DFT results

| crystal | space group | case | functional | remark | result |
|---|---|---|---|---|---|
| first-order saddle point in the aqueous H3O⁺ acid hydrolysis of the Ge-Si bond of the GeH2(OH)-SiH3 cluster modelling SiGe | - | 3 further explicit waters, etchant at 1 mol/L, direct path with no adduct; at this point: Ge-O forms, Ge-Si breaks and 4 H transfers | ωB97M-V/SMD//B3LYP-D4 | - | Ge-Si Wiberg bond order (bond to the leaving group) 0.29; intrinsic atomic orbital charge on the central Ge 1.05 e; intrinsic atomic orbital charge on the leaving Si 0.07 e; Ge-O Wiberg bond order (forming bond) 0.45 |
| bare (110)-oriented tungsten surface | - | ordered monolayer of the sulfonic acid C18H38O3S (R-SO3H → RSO3* + ½ H2, R = octadecyl), Γ = 4.72 molecules nm⁻², 1/cell | optB88-vdW on rev-vdW-DF2 geometries | not checked against measurements | reaction energy per molecule (from the uncoated surface and the gas, negative if favourable) -4.69 eV |
| regular Si-Si bond with added H and OH near the interface of SiO2 on Si(001) (model 3) | - | in the silicon, 1.6 Å away from interface 1 | hybrid DFT (HSE06) | one site in one model; a lower structure may be missing; its depth differs with its charge; not checked against measurements | binding energy (positive if bound) relative to a free H atom and a free OH radical (charge +2 before and after) 6.49 eV; binding energy (positive if bound) relative to a free H atom and a free OH radical (charge 0 before and after) 5.32 eV; binding energy (positive if bound) relative to a free H atom and a free OH radical (Fermi level at the VBM of Si) 5.38 eV; binding energy (positive if bound) relative to a free H atom and a free OH radical (Fermi level at mid-gap of Si) 5.32 eV; binding energy (positive if bound) relative to a free H atom and a free OH radical (Fermi level at the CBM of Si) 5.32 eV |
| (001)Ge/GeO2 structure | - | Ge atom (bonded to 1 O at 1.80 Å and 3 Ge at 2.42 to 2.44 Å; 1.7 Å into the Ge from the interface) in a stack | HSE06 ΔSCF | atoms' shifts narrowly missed their lab check; one small model of the interface | core-level Ge 2p binding-energy shift (relative to the mean line inside the Ge) 0.51 eV |
| interstitial H near the interface of Al2O3 on 4H-SiC(0001) | - | 0.2 Å into the amorphous Al2O3 from interface 2, the C face, (000-1), of 4H-SiC against Al2O3, bonded to 1 C at charge +1, bonded to 1 C at charge -1 | hybrid DFT (HSE06) | one site in one model; shallow levels aren't counted; includes a wider rearrangement of the stack | stable charge with the Fermi level at the VBM of 4H-SiC 1 e; stable charge with the Fermi level at the CBM of 4H-SiC -1 e |
| Co/Si-terminated CoSi2(110) with one Si atom 1.9 Å below the surface replaced by As | - | - | rev-vdW-DF2 | this method missed its lab check on pure metals | substitution energy (As taken from gaseous AsH3 minus 3/2 H2, Si returned to solid Si) -0.02 eV; segregation energy (from the like site 3.8 Å deep, negative if this site is favored) -0.01 eV |
| bare (111)-oriented platinum surface | - | C atom (in C12H9Co2O6; bonded to C and 2 Co, and to Pt of the surface) of reacted dicobalt hexacarbonyl tert-butylacetylene (split into C12H9Co2O6 (on Pt) and H (on Pt)), adsorbed at a surface density of 0.94 × 10¹⁴ per cm² | r2SCAN ΔSCF on r2SCAN+rVV10 geometries | its lab check passed, but had no case like this; other products may be lower | core-level C 1s binding energy (from the Fermi level, calibrated to one measured line) 283.31 eV |
| WCl5 adsorbed on the bare (0001) facet of Ti | - | molecularly adsorbed at 0.84 per nm² | vdW-DF2 | the same calculation in r2SCAN+rVV10 missed its lab check; at best metastable, as a reacted form is lower in r2SCAN+rVV10 | adsorption energy (negative if bound) -6.70 eV |
| bare (0001)-oriented cobalt surface | - | C atom (in CH3; bonded to 3 H, and to 3 Co of the surface) of the adsorbed product of the step GaMe3 → GaMe2* + Me*, adsorbed at a surface density of 1.19 × 10¹⁴ per cm² | r2SCAN on r2SCAN+rVV10 geometries | the product may have lower forms | Bader charge of C (ground state) -0.50 e; Bader charge of C (with the core hole, counting its charge) -1.22 e; adsorbate's gain of Bader electrons with the core hole (which overstates the charge transfer) 0.66 |
| clean wurtzite ZnO(10-10) slab | - | ordered monolayer of the alcohol C12H26O (R-OH → RO* + H*, R = dodecyl, H* on a surface anion), Γ = 3.98 molecules nm⁻², 2/cell | optB88-vdW on rev-vdW-DF2 geometries | not checked against measurements; protons moved, so the layer isn't quite the equation's product | reaction energy per molecule (from the uncoated surface and the gas, negative if favourable) -2.79 eV |
| Al2O3 | - | struck Al lattice atom, corundum lattice, primary knock-on atom with 6 bonds to O, 190-atom simulation cell at 0 K, initial velocity along [0.22 -0.47 0.25 1], 41° off the direction of a bond partner, impact parameter 0.7 Å for the Al atom 2.6 Å ahead, one run at a recoil energy of 39.1 eV | DFT (r2SCAN) | not checked against measurements | energy stored in the relaxed damage 3.71 eV |
| the reaction Ni(cyclo[CCHCHCHCH])(CH2CHCH2)* → Ni(CH2CHCH2)* + cyclo[CCHCHCHCH]* on Al-terminated Ni2Al3(10-11) | - | - | harmonic transition-state theory on RPBE//rev-vdW-DF2 | - | log10 of the backward rate constant in s⁻¹ (300 °C, per site at unit coverages) 5.9 |
| α-cristobalite SiO2(101) with 2.4 OSiMe3 and 2.4 OH per nm² | - | band of the antisymmetric C-H stretch of CH3 bonded to Si (10 modes per cell) at the reacting site after the step O-H* + SiMe3(NMe2) → O-SiMe3* + HNMe2, 1.6 nm² cell | DFT-PBEsol | such values missed their lab check in r2SCAN+rVV10; one of several forms of this termination; the product may have lower forms | harmonic wavenumber (intensity-weighted mean) 3041 cm-1 |
| bulk GaSb (F-43m) in which 1.56% of the gallium sites are occupied by germanium (impurity density 2.7×10²⁰ cm⁻³) | - | periodic dopant array, charge state q = 0, cell fixed to the undoped r2SCAN+rVV10 lattice, no SOC | DFT (r2SCAN) | not checked against measurements; the sampled k-points may miss some valleys | Fermi level above the conduction band edge (undoped host with as many electrons in jellium) 0.422 eV |
| amorphous multicomponent oxide with In, Ga and Zn cations in a mole ratio of 4:1:1 | - | O atom (bonded to 3 In; 3.65 Å from the defect) at an O vacancy (charge +2; the missing O was bonded to 4 In; nearest metals In at 2.0 Å, In at 2.6 Å, In at 2.6 Å, In at 2.7 Å and In at 3.6 Å) | DFT (r2SCAN) | such values missed their lab check; a learned potential made the glass; includes a lasting rearrangement of the glass | quadrupole coupling C_Q of ¹⁷O 4.24 MHz; field-gradient asymmetry η 0.38 |
| a-GaZnO (Ga:Zn = 5:1) | - | O atom (bonded to 1 Ga and 2 Zn at 1.85 to 1.97 Å), pristine, quenched model 6 | HSE06 on r2SCAN geometries | such values missed their lab check; a learned potential made the glass; the sign means little, as η is near 1 | quadrupole coupling C_Q of ¹⁷O -4.48 MHz |
| bare (110)-oriented molybdenum surface | - | N atom (bonded to 2 C and Hf, and to Mo of the surface) of intact adsorbed HfCp(NMe2)3, adsorbed at a surface density of 0.89 × 10¹⁴ per cm² | r2SCAN ΔSCF on r2SCAN+rVV10 geometries | not checked against measurements; partly dissociated, with a bond stretched by over 18% | core-level N 1s binding-energy shift (relative to N bonded to 2 C and Hf in gaseous HfCp(NMe2)3, a mean over 3 such atoms, after adding the adsorbate-free surface's work function) 0.25 eV; initial-state part of the N 1s shift (relative to N bonded to 2 C and Hf in gaseous HfCp(NMe2)3, a mean over 3 such atoms, after adding the adsorbate-free surface's work function) 2.35 eV; final-state (screening) part of the N 1s shift (relative to N bonded to 2 C and Hf in gaseous HfCp(NMe2)3, a mean over 3 such atoms, after adding the adsorbate-free surface's work function) -2.10 eV |
| a-InZnO (In:Zn = 1:5) | - | O atom (bonded to 1 In and 3 Zn; 2.86 Å from the defect) at an O vacancy holding two H (charge +2; as one H on metal and a hydroxyl; the missing O was bonded to 2 In and 2 Zn; nearest metals Zn at 1.8 Å, In at 2.4 Å, In at 2.4 Å, Zn at 2.8 Å and Zn at 3.6 Å) | LAK on r2SCAN geometries | such values missed their lab check; a learned potential made the glass | quadrupole coupling C_Q of ¹⁷O -2.88 MHz |
| HfO2 | Pca21 | Sc on Hf's site next to Ta on Hf's site, charge +1, spin 1/2, about C1 symmetry, nucleus: O with 1 Sc at 2.15 Å and 2 Hf at 2.24 Å, with the most spin | hybrid DFT (HSE06) | the electron may be partly the host's own | principal ¹⁷O hyperfine value (smallest in size) 74.3 MHz; principal ¹⁷O hyperfine value (middle in size) 75.3 MHz; principal ¹⁷O hyperfine value (largest in size) -292 MHz; core-polarization part of the isotropic ¹⁷O hyperfine coupling 104 MHz |
| zinc blende SiGe | - | Cu replacing Si (Cu_Si), an ordered alloy, charge -1, atom: Ge with 1 Cu at 2.31 Å and 3 Si at 2.37 to 2.41 Å, 2.3 Å from the defect | PBEsol ΔSCF on r2SCAN geometries | such values missed their lab check; the ground state's spin is unsure; one k-point can split like atoms by about 0.3 eV; less sure, as charge may have moved towards the hole | core-level Ge 2p binding-energy shift (relative to the perfect crystal) -0.92 eV |
| Si-O bond breaking by acid hydrolysis (H3O⁺, aqueous) in the SiF3-OSi(OH)3 cluster model of SiO2 | - | 2 extra explicit H2O, [etchant] = 1 M, associative pathway | LC-ωPBE-D3(BJ)/SMD//B3LYP-D4 | this method missed its lab check; probably too high, as the hydronium must stay beside the bond | Gibbs energy of the fourth intermediate relative to the separated reactants (adduct, 25 °C) 64.0 kJ/mol; Gibbs energy of the fifth transition state relative to the separated reactants (Si-O breaks, 25 °C) 74.9 kJ/mol; Gibbs energy of the product complex relative to the separated reactants (25 °C) 49.5 kJ/mol |
| bulk solid ScF3 | Pm-3m | etch reaction ScF3(s) + 2 N2H4(g) → ScF3(N2H4)2(g) | RPBE//r2SCAN+rVV10 | only r2SCAN+rVV10 has a lab check's verdict | overall reaction energy per atom removed 0.52 eV |
| m-ZrO2 | - | Ir replacing Zr (Ir_Zr), charge +2, spin 3/2, about C1 symmetry, nucleus: Zr with 7 O at 2.04 to 2.25 Å, 3.23 Å from the atom with the most spin | DD-PBE0 on HSE06 geometries | hardly checked against measurements for such a metal; the isotropic part is numerically unsure by about 3 MHz; the isotropic part lacks core polarization | isotropic ⁹¹Zr hyperfine coupling a -5.84 MHz |
| amorphous multicomponent oxide with In, Ga and Zn cations in a mole ratio of 2:1:1 | - | O atom (bonded to 4 In; 3.13 Å from the defect) at an O vacancy holding one H (charge -1; as H on metal; the missing O was bonded to 1 In, 1 Ga and 1 Zn; nearest metals Zn at 1.5 Å, Ga at 1.8 Å, In at 2.0 Å, Ga at 2.7 Å and Zn at 3.5 Å) | HSE06 on r2SCAN geometries | such values missed their lab check; a learned potential made the glass; the structure isn't a minimum in HSE06; it may ionize in a larger cell; metals trap two of the electrons, and in HSE06 such forms are almost never as stable as charge +1 | quadrupole coupling C_Q of ¹⁷O 2.68 MHz |